Relaxed structures from a DFT study of the reaction Nb-O + NH3 → Nb-NH2 + H-O of one molecule with one Nb-O bond in amorphous Nb2O5

They can include metastable forms, forms that only their symmetry keeps from distorting, and reference structures, such as a clean host or a free molecule. Many lattices were held, and may come from another functional. Learned potentials proposed many of the starting structures, and made any amorphous part.

A cell of the film with the gas or its products, at a minimum along the reaction's path (3 H, 1 N, 30 Nb and 75 O atoms), relaxed in r2SCAN+rVV10:
109
Lattice="11.3899 -0.5111 0.0413 -0.4884 11.5831 0.5263 0.0426 0.534 10.9137" pbc="T T T"
O 10.16 0.429 0.269
Nb 0.606 8.479 0.673
O 2.644 4.703 0.787
O 10.091 7.038 0.754
O 7.477 7.279 0.838
O 7.517 -0.092 0.855
O 3.358 2.223 0.917
O 0.931 6.579 0.892
O 4.926 6.389 0.971
O 0.034 3.936 1.075
O 8.55 4.815 1.239
Nb 10.455 5.079 1.165
Nb 6.7 5.45 1.229
Nb 3.104 6.447 1.158
O 2.568 8.45 1.441
O 5.044 9.528 1.351
Nb 1.739 3.132 1.579
O 5.831 3.818 1.668
Nb 9.084 -0.171 1.8
O 9.075 9.54 1.828
O 5.777 1.178 2.129
O 0.133 9.039 2.447
O 0.725 1.667 2.587
Nb 5.497 10.906 2.57
O 3.398 11.016 2.688
O 9.052 1.282 2.959
O 10.641 5.386 2.999
O 6.57 5.933 3.14
O 3.085 6.317 3.068
Nb 5.505 2.731 3.213
O 2.147 3.78 3.202
O 8.628 7.608 3.31
O 7.182 10.306 3.515
Nb 10.102 8.619 3.726
H 2.096 8.773 3.653
O 9.924 10.527 4.018
O 4.016 1.52 4.079
O 7.107 2.815 4.063
O 4.571 4.133 4.119
Nb 0.396 0.87 4.211
H 3.56 8.363 4.249
N 2.736 8.936 4.436
O 5.027 10.673 4.528
Nb 3.067 11.193 4.482
Nb 3.033 5.154 4.554
Nb 7.326 6.803 4.578
O 1.142 10.996 4.635
O 9.989 3.514 4.703
Nb 8.832 2.056 4.849
O 10.815 7.37 4.929
O 5.775 8.209 4.942
Nb 10.697 5.324 4.952
O 1.159 5.528 4.992
O 7.669 0.349 5.108
O 8.721 5.767 5.18
O 10.29 0.903 5.32
H 2.296 8.591 5.29
O 1.579 1.691 5.457
Nb 6.82 10.2 5.501
O 8.201 8.608 5.557
O 3.864 6.289 5.842
Nb 3.312 1.64 6.346
O 3.026 3.852 6.325
O 6.489 6.308 6.313
O 5.272 2.113 6.471
O 3.104 11.457 6.528
O 8.065 2.504 6.568
Nb 5.101 7.857 6.734
O 5.495 9.85 6.917
O 10.698 5.038 6.958
O 10.373 9.156 7.122
O 3.376 8.446 7.158
Nb 8.712 8.324 7.471
O 7.875 10.17 7.453
Nb 6.528 2.569 7.717
O 5.516 4.339 7.676
Nb 3.534 5.046 7.72
O 1.411 9.772 7.853
O 2.026 6.271 8.027
O 8.642 6.411 7.975
O 6.689 8.009 8.133
O 6.839 0.678 8.229
O 3.046 1.64 8.177
Nb 6.701 5.828 8.344
O 4.766 6.537 8.281
O 0.1 0.48 8.359
O 7.828 4.091 8.507
Nb 9.743 4.588 8.46
Nb 2.137 8.057 8.594
O 10.422 2.779 8.815
Nb -0.156 10.126 8.784
Nb 6.407 10.434 8.766
O 3.277 4.07 9.223
O 9.303 8.707 9.258
O 5.485 2.532 9.512
O 0.408 8.29 9.512
O 4.689 9.931 9.47
Nb 11.241 1.338 9.688
Nb 3.739 2.262 10.009
O 10.35 5.335 9.967
O 6.655 5.816 10.166
O 3.138 7.965 10.155
O 7.466 10.122 10.241
O 4.058 0.416 10.446
O 1.431 2.362 10.357
O 1.719 10.251 10.43
O 10.734 9.819 10.838
Nb 3.602 10.142 10.999
Nb 8.791 8.992 11.214

A cell of the film after the reaction (3 H, 1 N, 30 Nb and 75 O atoms), relaxed in r2SCAN+rVV10:
109
Lattice="11.3899 -0.5111 0.0413 -0.4884 11.5831 0.5263 0.0426 0.534 10.9137" pbc="T T T"
O 10.192 0.432 0.232
Nb 0.604 8.474 0.7
O 7.553 -0.033 0.832
O 3.356 2.218 0.845
O 2.596 4.669 0.801
O 10.079 7.036 0.774
O 7.449 7.256 0.773
O 0.904 6.568 0.919
O -0.012 3.904 0.991
Nb 10.416 5.084 1.146
O 4.89 6.387 1.059
O 8.512 4.809 1.164
Nb 6.658 5.408 1.169
Nb 3.07 6.443 1.204
O 5.103 9.536 1.326
Nb 1.68 3.086 1.414
O 2.593 8.427 1.455
O 5.838 3.774 1.649
Nb 9.117 -0.164 1.774
O 9.076 9.544 1.804
O 5.696 1.158 2.044
O 0.785 1.591 2.527
O 0.137 9.04 2.462
Nb 5.56 10.912 2.543
O 3.404 10.883 2.684
O 9.099 1.289 2.932
O 10.572 5.337 2.981
O 2.034 3.704 3.148
O 6.596 5.865 3.098
O 2.958 6.245 3.091
Nb 5.496 2.676 3.203
O 8.667 7.585 3.242
O 7.256 10.345 3.471
Nb 10.123 8.61 3.741
H 3.412 8.466 3.846
O 7.095 2.742 4.048
O 9.979 10.523 4.001
O 4.045 1.408 4.105
O 4.502 4.05 4.061
Nb 0.466 0.814 4.165
Nb 2.825 4.914 4.435
Nb 7.347 6.841 4.46
O 5.133 10.77 4.501
Nb 3.12 11.056 4.468
O 5.844 8.263 4.564
O 1.199 10.901 4.648
O 9.937 3.501 4.695
Nb 8.844 1.988 4.837
N 3.268 8.831 4.795
O 10.804 7.351 4.935
Nb 10.599 5.297 4.961
O 1.061 5.44 5.016
O 7.736 0.324 5.098
H 2.33 8.509 5.058
O 8.654 5.751 5.194
O 10.379 0.914 5.26
O 1.654 1.634 5.423
O 8.246 8.621 5.512
Nb 6.862 10.162 5.462
O 3.712 6.245 5.707
Nb 4.74 7.825 6.123
Nb 3.367 1.571 6.316
O 3.012 3.836 6.295
O 6.433 6.648 6.251
O 5.268 2.18 6.433
O 8.091 2.479 6.58
O 3.166 11.359 6.592
O 5.547 9.598 6.789
O 10.627 5.025 6.948
H 3.199 9.675 7.122
O 10.286 9.244 7.173
O 3.338 8.711 7.317
O 7.834 10.199 7.396
Nb 8.613 8.327 7.497
O 5.515 4.452 7.573
Nb 3.586 5.083 7.624
Nb 6.546 2.558 7.698
O 2.031 6.304 7.935
O 8.571 6.388 7.885
O 1.33 9.738 7.888
O 4.728 6.734 8.008
O 6.74 0.606 8.105
O 3.052 1.637 8.149
Nb 6.613 5.994 8.299
O 0.094 0.517 8.372
Nb 9.64 4.594 8.44
O 7.734 4.132 8.498
O 6.922 8.121 8.499
Nb 2.052 8.004 8.676
O 10.33 2.781 8.789
Nb -0.22 10.145 8.8
Nb 6.403 10.328 8.759
O 3.327 4.111 9.147
O 9.355 8.676 9.281
O 5.513 2.56 9.462
O 4.662 9.909 9.48
O 0.375 8.261 9.555
Nb 11.224 1.395 9.652
Nb 3.757 2.295 9.94
O 10.274 5.349 9.934
O 6.459 5.807 10.112
O 3.105 7.843 10.178
O 7.503 10.206 10.231
O 1.414 2.475 10.344
O 4.065 0.441 10.421
O 1.751 10.2 10.44
O 10.747 9.811 10.858
Nb 3.619 10.171 11.023
Nb 8.77 8.981 11.198

A cell of the film after the gas was taken out (30 Nb and 75 O atoms), relaxed in r2SCAN+rVV10:
105
Lattice="11.3899 -0.5111 0.0413 -0.4884 11.5831 0.5263 0.0426 0.534 10.9137" pbc="T T T"
O 10.106 0.445 0.252
O 10.087 7.049 0.74
Nb 0.608 8.49 0.674
O 7.437 -0.092 0.836
O 2.609 4.694 0.803
O 0.928 6.58 0.849
O 7.476 7.302 0.839
O 4.906 6.359 0.933
O 3.408 2.255 0.971
O 0.011 3.919 1.098
O 8.56 4.838 1.221
Nb 10.459 5.085 1.153
Nb 6.715 5.508 1.196
Nb 3.084 6.447 1.153
O 5.067 9.474 1.327
O 2.571 8.424 1.42
Nb 1.721 3.121 1.588
O 5.89 3.804 1.587
Nb 8.995 -0.179 1.758
O 9.062 9.566 1.818
O 5.734 1.117 2.191
O 0.122 9.026 2.437
O 0.765 1.607 2.643
Nb 5.431 10.828 2.598
O 3.4 10.838 2.779
O 9.024 1.254 2.939
O 10.66 5.404 2.988
Nb 5.537 2.77 3.114
O 6.566 5.929 3.114
O 3.073 6.304 3.057
O 2.108 3.772 3.213
O 8.634 7.612 3.303
O 7.147 10.29 3.511
Nb 10.129 8.58 3.748
O 3.916 1.573 4.018
O 7.114 2.829 4.004
O 4.552 4.103 4.073
O 9.966 10.469 4.083
Nb 0.416 0.774 4.234
Nb 3.032 5.146 4.536
Nb 7.335 6.785 4.563
O 5.002 10.643 4.593
Nb 3.116 11.336 4.562
O 9.984 3.502 4.669
O 1.24 10.919 4.688
Nb 8.832 2.04 4.811
Nb 10.708 5.299 4.94
O 5.796 8.211 4.928
O 1.164 5.488 4.996
O 10.807 7.337 4.964
O 7.672 0.339 5.089
O 8.717 5.735 5.148
O 10.307 0.91 5.284
Nb 6.824 10.184 5.516
O 1.568 1.597 5.551
O 8.211 8.593 5.561
O 3.874 6.249 5.839
O 3.022 3.824 6.349
O 6.483 6.287 6.28
Nb 3.264 1.676 6.458
O 5.238 2.134 6.484
O 8.034 2.508 6.524
O 3.199 11.513 6.566
Nb 5.072 7.848 6.682
O 10.698 5.015 6.944
O 5.497 9.838 6.929
O 3.341 8.458 7.048
O 10.389 9.201 7.127
O 7.872 10.177 7.447
Nb 8.725 8.337 7.471
Nb 6.527 2.58 7.698
O 5.511 4.351 7.692
Nb 3.529 5.054 7.732
O 8.661 6.422 7.944
O 1.459 9.873 7.892
O 2.036 6.287 8.025
O 6.701 7.997 8.091
O 6.842 0.692 8.217
O 3.002 1.61 8.274
Nb 6.707 5.848 8.312
O 4.759 6.56 8.26
O 0.11 0.523 8.397
O 7.838 4.101 8.48
Nb 9.749 4.599 8.455
Nb 2.156 8.097 8.545
O 10.447 2.802 8.834
Nb -0.137 10.168 8.778
Nb 6.392 10.446 8.758
O 3.278 4.06 9.229
O 9.305 8.718 9.255
O 5.497 2.542 9.527
O 0.431 8.331 9.478
O 4.665 9.979 9.455
Nb 11.253 1.371 9.73
O 10.361 5.354 9.96
Nb 3.772 2.275 10.073
O 6.687 5.854 10.135
O 3.136 7.998 10.11
O 7.456 10.116 10.229
O 4.096 0.432 10.535
O 1.427 2.384 10.469
O 1.717 10.306 10.484
O 10.731 9.834 10.837
Nb 3.597 10.15 11.011
Nb 8.809 9.015 11.2

A cell of the film with the gas or its products, at a minimum along the reaction's path (3 H, 1 N, 30 Nb and 75 O atoms), relaxed in r2SCAN+rVV10:
109
Lattice="11.3899 -0.5111 0.0413 -0.4884 11.5831 0.5263 0.0426 0.534 10.9137" pbc="T T T"
O 10.334 0.555 0.252
Nb 0.623 8.491 0.57
O 2.803 2.188 0.689
O 10.11 7.114 0.798
O 7.624 0.381 0.944
O 0.905 6.623 0.901
O 7.442 7.392 0.868
O 2.71 4.712 1.082
O 0.008 3.96 1.157
O 8.533 4.927 1.208
Nb 3.093 6.49 1.211
Nb 10.424 5.169 1.277
Nb 6.703 5.593 1.3
O 4.912 6.551 1.389
O 2.543 8.582 1.36
O 4.841 9.963 1.542
O 5.867 3.909 1.606
Nb 1.592 3.141 1.729
O 9.028 9.759 1.652
Nb 9.256 0.063 1.797
O 5.353 1.319 2.097
O 0.207 9.242 2.353
Nb 5.693 11.237 2.601
O 0.785 1.577 2.704
O 9.245 1.463 3.023
O 10.598 5.435 3.073
O 2.691 6.516 3.135
Nb 5.491 2.95 3.215
O 6.894 5.939 3.224
H 1.767 11.149 3.156
H 3.624 0.231 3.288
H 3.115 10.22 3.297
O 2.066 3.73 3.425
O 8.927 7.86 3.39
O 7.355 10.551 3.466
N 2.574 10.958 3.751
O 4.585 4.479 3.898
Nb 10.486 8.781 3.866
O 9.899 10.677 3.884
O 7.125 2.885 4.024
Nb 0.254 0.834 4.337
O 4.144 1.978 4.292
Nb 2.871 5.208 4.401
O 5.175 10.907 4.417
Nb 7.509 7.128 4.506
O 5.81 8.213 4.585
O 9.89 3.722 4.769
Nb 8.784 2.238 4.929
O -0.246 7.89 4.89
O 3.286 8.746 5.009
O 0.41 10.495 5.146
O 7.763 0.513 5.209
Nb 10.703 5.446 5.156
O 1.117 5.51 5.213
O 10.348 1.115 5.422
O 1.671 1.4 5.435
Nb 6.772 10.406 5.411
O 8.82 6.196 5.452
O 8.13 8.908 5.501
O 3.817 6.261 5.782
Nb 2.248 10.006 5.882
Nb 3.477 1.792 6.052
Nb 4.758 7.964 6.22
O 3.093 3.831 6.26
O 6.676 7.024 6.496
O 3.24 11.404 6.501
O 5.358 2.193 6.599
O 8.089 2.743 6.632
O 5.55 9.688 6.788
O 10.579 5.08 7.09
O 10.116 8.722 7.114
Nb 8.288 8.26 7.423
O 3.291 8.804 7.369
O 1.141 9.628 7.533
O 7.846 10.246 7.498
O 5.51 4.53 7.649
Nb 3.596 5.133 7.603
Nb 6.581 2.569 7.897
O 2.056 6.359 7.932
O 3.174 1.645 7.989
O 4.718 6.802 8.023
O 6.924 0.71 8.232
O 8.476 6.373 8.203
Nb 6.545 6.019 8.488
Nb 9.564 4.604 8.575
O 10.642 11.35 8.648
O 10.111 2.699 8.712
Nb 2.124 8.044 8.696
O 6.793 8.251 8.72
Nb 10.952 9.452 8.683
O 7.639 4.13 8.787
Nb 6.499 10.372 8.868
O 3.222 4.191 9.138
O 9.203 8.721 9.269
Nb 11.014 1.224 9.398
O 0.334 8.217 9.444
O 5.308 2.507 9.469
O 1.289 2.245 9.609
O 4.708 10.057 9.566
Nb 3.479 2.314 9.738
O 10.323 5.239 10.05
O 1.852 9.967 10.082
O 3.155 7.654 10.203
O 6.283 5.946 10.271
O 7.512 10.366 10.376
O 3.633 0.499 10.553
O 10.809 9.835 10.727
Nb 3.558 10.319 11
Nb 8.805 9.075 11.227

A cell of the film with the gas or its products, at a minimum along the reaction's path (3 H, 1 N, 30 Nb and 75 O atoms), relaxed in r2SCAN+rVV10:
109
Lattice="11.3899 -0.5111 0.0413 -0.4884 11.5831 0.5263 0.0426 0.534 10.9137" pbc="T T T"
O 10.16 0.567 0.232
Nb 0.602 8.525 0.574
O 2.917 2.197 0.728
O 10.086 7.14 0.792
O 7.441 0.259 0.917
O 0.896 6.655 0.894
O 7.421 7.421 0.871
O 2.712 4.764 1.032
O 0.023 4.002 1.128
O 8.527 4.939 1.196
Nb 3.099 6.555 1.237
Nb 10.426 5.196 1.262
Nb 6.705 5.6 1.28
O 4.908 6.596 1.391
O 2.53 8.608 1.364
O 4.903 9.878 1.425
O 5.804 3.985 1.636
H 3.155 0.247 1.663
Nb 1.642 3.211 1.672
O 9.007 9.757 1.714
Nb 9.039 0.045 1.764
O 5.558 1.441 2.173
O 0.19 9.269 2.336
O 0.783 1.628 2.62
Nb 5.44 11.193 2.695
N 3.134 11.306 2.934
O 9.077 1.466 2.983
O 10.59 5.479 3.061
O 2.672 6.556 3.142
H 2.689 10.393 3.053
O 6.894 5.949 3.213
H 3.544 0.283 3.261
Nb 5.511 3.021 3.274
O 2.05 3.782 3.382
O 8.898 7.853 3.377
O 7.204 10.526 3.478
Nb 10.43 8.814 3.818
O 4.563 4.566 3.941
O 9.873 10.681 3.965
O 7.125 3.035 4.115
Nb 0.31 0.868 4.234
O 4.133 2.05 4.29
Nb 2.849 5.242 4.413
Nb 7.474 7.134 4.502
O 5.76 8.197 4.565
O 5.101 10.928 4.555
O 9.858 3.776 4.759
Nb 8.79 2.256 4.887
O -0.291 7.972 4.898
O 3.288 8.894 4.981
O 0.696 10.59 4.954
Nb 10.674 5.496 5.136
O 7.75 0.553 5.199
O 1.077 5.546 5.201
O 10.388 1.171 5.295
O 1.658 1.515 5.394
Nb 6.753 10.442 5.438
O 8.8 6.245 5.476
O 8.081 8.908 5.497
O 3.709 6.338 5.819
Nb 3.437 1.849 6.049
Nb 2.222 9.959 6.014
Nb 4.759 7.973 6.213
O 3.078 3.882 6.259
O 6.627 7.01 6.474
O 3.153 11.454 6.463
O 5.349 2.209 6.582
O 8.115 2.717 6.644
O 5.511 9.68 6.814
O 10.576 5.128 7.077
O 10.088 8.915 7.092
Nb 8.303 8.276 7.409
O 3.233 8.725 7.373
O 7.804 10.277 7.467
O 5.507 4.537 7.637
Nb 3.593 5.158 7.625
O 1.099 9.598 7.585
Nb 6.59 2.588 7.855
O 3.13 1.706 7.979
O 2.02 6.334 8.017
O 4.718 6.803 8.038
O 6.892 0.716 8.225
O 8.481 6.403 8.173
Nb 6.552 6.028 8.469
Nb 9.576 4.627 8.559
O 10.165 2.748 8.72
Nb 2.069 8.026 8.748
O 6.81 8.257 8.683
Nb 10.919 9.513 8.723
O 10.654 11.414 8.681
O 7.647 4.161 8.757
Nb 6.481 10.396 8.853
O 3.223 4.203 9.15
O 9.196 8.737 9.263
Nb 11.005 1.26 9.46
O 5.318 2.53 9.456
O 0.281 8.235 9.466
O 4.686 10.027 9.482
Nb 3.506 2.327 9.743
O 1.282 2.243 9.775
O 10.31 5.283 10.039
O 1.807 9.986 10.093
O 3.176 7.73 10.22
O 6.291 5.966 10.259
O 7.514 10.373 10.357
O 3.689 0.48 10.47
O 10.761 9.879 10.748
Nb 3.591 10.283 10.962
Nb 8.777 9.104 11.241

A cell of the film with the gas or its products, at a minimum along the reaction's path (3 H, 1 N, 30 Nb and 75 O atoms), relaxed in r2SCAN+rVV10:
109
Lattice="11.3899 -0.5111 0.0413 -0.4884 11.5831 0.5263 0.0426 0.534 10.9137" pbc="T T T"
O 10.235 0.525 0.213
Nb 0.583 8.511 0.592
O 2.939 2.253 0.688
O 10.081 7.101 0.76
O 7.401 7.342 0.818
O 7.524 0.274 0.874
O 0.889 6.643 0.888
O 2.687 4.765 0.996
O 0.024 3.971 1.06
O 8.511 4.907 1.188
Nb 10.415 5.153 1.225
Nb 3.077 6.527 1.208
Nb 6.671 5.523 1.28
O 4.899 6.529 1.347
O 2.487 8.606 1.38
Nb 1.615 3.161 1.646
O 5.853 3.853 1.623
O 4.783 9.926 1.567
O 8.94 9.706 1.666
Nb 9.203 0.03 1.76
O 5.283 1.269 2.133
O 0.115 9.224 2.364
O 0.737 1.613 2.518
Nb 5.651 11.231 2.549
O 9.084 1.468 2.911
O 10.597 5.384 3.018
O 2.708 6.503 3.127
O 6.803 5.912 3.209
H 3.276 0.444 3.332
Nb 5.488 2.925 3.278
O 2.098 3.734 3.343
O 8.833 7.757 3.295
H 1.894 10.762 3.259
O 7.258 10.539 3.492
Nb 10.331 8.76 3.837
O 9.916 10.727 3.757
O 4.598 4.479 3.947
Nb 0.537 0.68 4.129
O 7.1 2.798 4.066
N 2.053 11.352 4.082
O 4.154 1.972 4.343
Nb 2.87 5.187 4.395
Nb 7.469 7.076 4.478
O 5.149 10.979 4.518
O 5.844 8.322 4.608
O 9.848 3.706 4.707
O 11.019 7.323 4.848
Nb 8.91 2.115 4.866
O 3.245 8.845 4.967
O 10.472 1.068 5.123
Nb 10.676 5.409 5.105
H 4.498 11.464 5.063
O 7.823 0.434 5.215
O 1.097 5.482 5.163
O 0.221 10.324 5.185
O 8.75 6.115 5.408
O 8.298 8.857 5.434
O 1.633 1.458 5.499
Nb 6.899 10.309 5.481
O 3.798 6.328 5.752
Nb 2.196 10.054 5.847
Nb 3.411 1.809 6.105
O 3.084 3.874 6.248
Nb 4.74 7.989 6.205
O 6.663 7.063 6.473
O 3.261 11.433 6.494
O 5.358 2.2 6.587
O 8.158 2.638 6.608
O 5.553 9.74 6.794
O 10.56 5.061 7.04
O 10.193 8.542 7.17
O 3.305 8.823 7.346
Nb 8.36 8.195 7.413
O 7.865 10.159 7.432
O 5.518 4.553 7.608
Nb 3.615 5.15 7.599
O 1.164 9.69 7.558
Nb 6.644 2.516 7.81
O 2.071 6.391 7.947
O 3.17 1.665 8.006
O 4.72 6.825 8.009
O 6.927 0.641 8.163
O 8.475 6.344 8.184
Nb 9.573 4.553 8.534
Nb 6.543 6.017 8.474
O 10.655 11.351 8.625
O 10.204 2.683 8.699
O 7.661 4.097 8.732
Nb 2.139 8.08 8.682
O 6.806 8.209 8.711
Nb 10.959 9.452 8.708
Nb 6.466 10.312 8.838
O 3.238 4.193 9.115
O 9.193 8.728 9.253
Nb 11.055 1.191 9.41
O 5.365 2.504 9.447
O 0.355 8.242 9.458
O 4.701 10.052 9.569
O 1.321 2.178 9.733
Nb 3.565 2.329 9.767
O 10.3 5.242 10.003
O 1.792 10.057 10.117
O 6.258 5.875 10.25
O 3.171 7.782 10.206
O 7.49 10.34 10.338
O 3.701 0.51 10.548
O 10.755 9.85 10.73
Nb 3.518 10.305 10.995
Nb 8.749 9.037 11.211

A cell of the film after the reaction (3 H, 1 N, 30 Nb and 75 O atoms), relaxed in r2SCAN+rVV10:
109
Lattice="11.3899 -0.5111 0.0413 -0.4884 11.5831 0.5263 0.0426 0.534 10.9137" pbc="T T T"
O 10.292 0.545 0.221
Nb 0.557 8.518 0.613
O 2.958 2.256 0.71
O 7.586 0.309 0.838
O 10.062 7.109 0.778
O 7.389 7.345 0.842
O 0.875 6.655 0.91
O 2.675 4.78 0.984
O 0.018 3.981 1.075
O 8.505 4.897 1.175
Nb 10.406 5.159 1.237
Nb 3.073 6.541 1.211
Nb 6.673 5.523 1.281
O 4.892 6.532 1.345
O 2.488 8.62 1.375
O 4.814 9.939 1.484
Nb 1.623 3.172 1.642
O 5.834 3.869 1.639
O 8.9 9.739 1.639
Nb 9.246 0.061 1.767
O 5.354 1.283 2.149
O 0.115 9.23 2.386
O 0.743 1.631 2.541
Nb 5.69 11.237 2.468
O 9.102 1.493 2.925
O 10.568 5.381 3.039
O 2.713 6.511 3.128
O 6.838 5.905 3.209
Nb 5.506 2.929 3.294
O 2.112 3.744 3.333
O 8.86 7.788 3.307
H 1.916 10.79 3.302
H 3.334 0.425 3.432
O 7.292 10.599 3.463
O 9.95 10.73 3.738
Nb 10.358 8.766 3.882
O 4.608 4.493 3.965
O 7.121 2.854 4.079
N 2.071 11.364 4.138
Nb 0.551 0.705 4.154
O 4.155 1.994 4.356
Nb 2.88 5.187 4.393
H 4.372 10.081 4.441
O 5.079 10.792 4.372
Nb 7.49 7.079 4.472
O 5.849 8.26 4.587
O 9.867 3.68 4.756
Nb 8.905 2.101 4.887
O 11.054 7.33 4.88
O 3.367 8.964 4.939
Nb 10.683 5.402 5.111
O 7.692 0.46 5.154
O 10.423 1.002 5.16
O 1.097 5.469 5.157
O 0.228 10.35 5.227
O 8.771 6.131 5.419
O 8.265 8.892 5.43
Nb 6.836 10.321 5.426
O 1.621 1.553 5.484
O 3.757 6.353 5.759
Nb 2.188 10.062 5.905
Nb 3.425 1.822 6.103
Nb 4.758 7.963 6.215
O 3.091 3.892 6.257
O 6.676 7.06 6.475
O 5.354 2.221 6.597
O 8.157 2.6 6.63
O 3.161 11.438 6.609
O 5.506 9.727 6.761
O 10.581 5.088 7.055
O 10.165 8.607 7.176
O 3.232 8.75 7.292
Nb 8.335 8.238 7.409
O 7.806 10.194 7.417
O 5.53 4.562 7.609
Nb 3.617 5.152 7.613
O 1.143 9.673 7.591
Nb 6.638 2.54 7.824
O 3.172 1.721 8.02
O 2.044 6.357 7.973
O 4.719 6.827 8.013
O 6.894 0.657 8.185
O 8.487 6.382 8.197
Nb 9.587 4.598 8.545
Nb 6.556 6.029 8.477
O 10.203 2.721 8.705
O 7.674 4.125 8.72
Nb 2.089 8.051 8.685
O 6.786 8.217 8.7
Nb 10.943 9.476 8.737
O 10.687 11.381 8.657
Nb 6.426 10.336 8.829
O 3.273 4.225 9.148
O 9.162 8.777 9.254
Nb 11.081 1.246 9.414
O 5.383 2.523 9.469
O 0.32 8.24 9.471
O 4.636 10.06 9.504
O 1.339 2.256 9.743
Nb 3.579 2.347 9.778
O 10.318 5.269 10.019
O 1.737 10.08 10.129
O 3.146 7.805 10.201
O 6.263 5.88 10.251
O 7.412 10.323 10.35
O 3.691 0.517 10.533
O 10.725 9.847 10.752
Nb 3.486 10.307 10.959
Nb 8.721 9.053 11.214

A cell of the film with the gas or its products, at a minimum along the reaction's path (3 H, 1 N, 30 Nb and 75 O atoms), relaxed in r2SCAN+rVV10:
109
Lattice="11.3899 -0.5111 0.0413 -0.4884 11.5831 0.5263 0.0426 0.534 10.9137" pbc="T T T"
O 9.826 0.568 0.171
Nb 0.668 8.519 0.687
O 3.359 2.232 0.849
O 2.536 4.606 0.757
O 0.978 6.595 0.788
O 10.166 7.095 0.754
O 7.523 7.314 0.763
O 7.054 0.195 1.009
O 4.906 6.334 0.992
O -0.034 3.872 1.052
O 8.621 4.847 1.104
Nb 10.45 5.092 1.099
Nb 6.665 5.55 1.163
Nb 3.013 6.346 1.243
Nb 1.651 3.013 1.433
O 2.612 8.361 1.437
O 4.89 9.636 1.592
Nb 8.711 -0.062 1.688
O 6.003 3.788 1.674
O 8.945 9.74 1.793
O 0.201 9.06 2.484
O 0.801 1.513 2.644
O 5.416 1.232 2.735
Nb 5.196 10.98 2.913
O 8.998 1.217 2.987
O 10.724 5.39 2.957
O 6.868 5.958 3.045
O 2.944 6.053 3.009
O 2.071 3.673 3.138
O 8.797 7.685 3.284
O 3.201 10.788 3.323
Nb 5.613 3.019 3.356
H 1.796 8.548 3.417
O 7.043 10.386 3.538
O 4.858 4.738 3.922
H 3.084 7.711 3.914
Nb 10.28 8.57 3.881
O 7.227 2.977 4.174
O 10.051 10.402 4.25
Nb 0.431 0.749 4.274
N 2.352 8.342 4.253
O 3.903 2.622 4.514
Nb 3.084 4.559 4.504
Nb 7.543 6.802 4.538
O 10.115 3.426 4.662
O 5.81 8.079 4.656
O 5.006 10.46 4.825
Nb 8.874 2.027 4.904
Nb 10.862 5.2 4.887
O 1.292 5.443 4.94
H 1.776 7.778 4.883
O 10.97 7.29 5.039
O 8.83 5.686 5.137
Nb 2.936 10.281 5.095
O 1.134 10.765 5.06
O 7.664 0.35 5.154
O 10.366 0.883 5.327
O 1.626 1.605 5.545
O 8.279 8.585 5.587
Nb 6.899 10.165 5.567
O 3.825 6.195 5.762
Nb 4.904 7.657 6.242
Nb 3.357 1.79 6.315
O 6.628 6.519 6.318
O 3.311 11.626 6.437
O 2.994 3.923 6.478
O 5.373 2.244 6.604
O 8.21 2.497 6.622
O 3.277 8.749 6.646
O 10.823 4.967 6.906
O 5.726 9.5 6.981
O 10.506 9.259 7.207
O 7.998 10.247 7.427
Nb 8.797 8.381 7.562
O 5.578 4.532 7.729
Nb 6.65 2.612 7.807
Nb 3.654 5.182 7.791
O 8.805 6.437 7.872
O 2.205 6.5 7.993
O 1.601 10.109 7.964
O 4.87 6.844 8.097
O 6.937 0.682 8.182
O 3.121 1.713 8.203
Nb 6.823 6.026 8.334
O 0.034 0.595 8.4
Nb 9.83 4.667 8.407
O 7.894 4.213 8.462
Nb 2.297 8.316 8.482
O 7.132 8.094 8.569
O 10.414 2.836 8.808
Nb -0.067 10.281 8.824
Nb 6.534 10.404 8.781
O 3.354 4.157 9.248
O 9.503 8.792 9.319
O 5.593 2.582 9.536
O 0.612 8.431 9.452
O 4.802 10.093 9.523
Nb 11.112 1.407 9.75
O 10.491 5.412 9.902
Nb 3.835 2.26 9.978
O 3.263 8.199 10.031
O 6.617 5.804 10.131
O 7.606 10.257 10.274
O 1.299 2.385 10.506
O 4.14 0.464 10.567
O 1.792 10.399 10.618
O 10.814 9.914 10.913
Nb 3.672 10.148 11.051
Nb 8.872 9.07 11.25
